DFT results

yttrium bismuth oxide YBiO4 (#15) | DFT-PBEsol | formation energy: -2.1 eV per atom
CdHg3SeTe3 (#160) | DFT (LDA) | formation energy: -0.2 eV per atom
Sc2PN (#166) | DFT-PBEsol | formation energy: -1.6 eV per atom
Ca-Mg-Zn-Al compound CaMgZn2Al (#119) | rVV10 | formation energy: -0.2 eV per atom
Zr2PtS2Se4 (#156) | hybrid DFT (HSE06) (remark: doubtful: it includes the strain energy of another functional's geometry) | formation energy: -1.2 eV per atom
Sr-Li-Al compound SrLi2Al3 (#191) | RPA@r2SCAN | formation energy: -0.2 eV per atom
CaCu2GeSi (#107) | MACE-MPA-0 (machine-learned potential) | formation energy: -0.4 eV per atom
MgAg2SiSe4 (#121) | hybrid DFT (HSE06) | formation energy: -0.6 eV per atom
lithium strontium antimonide Li4SrSb2 (#166) | DFT (r2SCAN) | formation energy: -0.9 eV per atom
gallium sesquiselenide (#8) | optB88-vdW (remark: doubtful: it includes the strain energy of another functional's geometry) | formation energy: -0.5 eV per atom; vs measured: Ga2Se3 (phase not stated): formation enthalpy -406 kJ/mol (298 K, emf cell)
In3AlPSb3 (#160) | MACE-MPA-0 (machine-learned potential) | formation energy: -0.1 eV per atom
Cr-Li compound CrLi8 (#139) | AM05 (remark: doubtful: it includes the strain energy of another functional's geometry) | formation energy: 0.2 eV per atom
NbPb2CGe2 (I-4m2) | GAM | formation energy: 1.2 eV per atom
LaRh2B2N (#139) | r2SCAN-L | formation energy: -1.0 eV per atom
CuAl5 (P2/m) | PET-OMat-S (machine-learned potential) | formation energy: 0.0 eV per atom
Rb2Au2Se3S (Amm2) | DFT (LDA) | formation energy: -0.6 eV per atom
lutetium tantalum arsenide LuTaAs2 (#194) | hybrid DFT (HSE06) | formation energy: -1.0 eV per atom
Cd2MgHg2ZnS6 (#8) | WC | formation energy: -0.7 eV per atom
Sc-Ru-In compound Sc2Ru3In (#65) | hybrid DFT (HSE06) | formation energy: -0.5 eV per atom
Tl2PBi (I-42d) | hybrid DFT (HSE06) | formation energy: 0.2 eV per atom
Ta2NbGe6 (C222) | DFT (r2SCAN) | formation energy: -0.2 eV per atom
potassium magnesium copper selenide KMgCuSe2 (#13) | DFT (r2SCAN) | formation energy: -1.1 eV per atom
Sc-Cu-Ga compound Sc3CuGa5 (#189) | hybrid DFT (HSE06) | formation energy: -0.6 eV per atom
nickel gold telluride NiAuTe (#216) | WC | formation energy: 0.0 eV per atom